Ca2NiPd4As3 [#115]
functional: r2SCAN meta-GGA
mean Bader charge on calcium atoms: 1.45 e
mean Bader charge on nickel atoms: 0.07 e
mean Bader charge on palladium atoms: -0.46 e
mean Bader charge on arsenic atoms: -0.38 e

Y5Rh4Zn [P4/mmm]
functional: r2SCAN meta-GGA
mean Bader charge on yttrium atoms: 1.59 e
mean Bader charge on rhodium atoms: -1.69 e
mean Bader charge on zinc atoms: -1.21 e

V6RhSi [Pm-3]
functional: r2SCAN meta-GGA
mean Bader charge on vanadium atoms: 0.58 e
mean Bader charge on rhodium atoms: -2.03 e
mean Bader charge on silicon atoms: -1.46 e

SmCoGe [#62]
functional: r2SCAN meta-GGA
mean Bader charge on samarium atoms: 1.38 e
mean Bader charge on cobalt atoms: -0.41 e
mean Bader charge on germanium atoms: -0.97 e

PbCeBr6 [#148]
functional: r²SCAN+rVV10
mean Bader charge on lead atoms: 1.24 e
mean Bader charge on cerium atoms: 2.05 e
mean Bader charge on bromine atoms: -0.55 e

MgCu4Si2 [R-3m]
functional: r2SCAN meta-GGA
mean Bader charge on magnesium atoms: 1.64 e
mean Bader charge on copper atoms: -0.24 e
mean Bader charge on silicon atoms: -0.33 e

CaCu9Al4 [#140]
functional: r2SCAN meta-GGA
mean Bader charge on calcium atoms: 1.44 e
mean Bader charge on copper atoms: -0.81 e
mean Bader charge on aluminum atoms: 1.46 e

CaInSe2 [P4/mmm]
functional: r²SCAN+rVV10
mean Bader charge on calcium atoms: 1.50 e
mean Bader charge on indium atoms: 0.87 e
mean Bader charge on selenium atoms: -1.19 e

calcium ferrite-type CaAl2O4
functional: r2SCAN meta-GGA
mean Bader charge on calcium atoms: 1.54 e
mean Bader charge on aluminum atoms: 2.58 e
mean Bader charge on oxygen atoms: -1.67 e

C20H26N4O6 [#2]
functional: r²SCAN+rVV10
mean Bader charge on carbon atoms: 0.43 e
mean Bader charge on hydrogen atoms: 0.16 e
mean Bader charge on oxygen atoms: -1.25 e
mean Bader charge on nitrogen atoms: -1.34 e

BaRh6As4 [#187]
functional: r2SCAN meta-GGA
mean Bader charge on barium atoms: 1.19 e
mean Bader charge on rhodium atoms: -0.16 e
mean Bader charge on arsenic atoms: -0.06 e

Y4GaC2S [#187]
functional: r2SCAN meta-GGA
mean Bader charge on yttrium atoms: 1.80 e
mean Bader charge on gallium atoms: -1.15 e
mean Bader charge on carbon atoms: -2.30 e
mean Bader charge on sulfur atoms: -1.46 e